DFT results

compound & method & shortest bond from adsorbate C to surface Pt [Å] & C-H bond length within the adsorbate [Å] & C-C bond length within the adsorbate [Å] & C-O bond length within the adsorbate [Å] & O-H bond length within the adsorbate [Å] \\
\hline
CH₃COH_ads on platinum (111) & rev-vdW-DF2 & 1.92 & 1.10 & 1.49 & 1.30 & 1.02 \\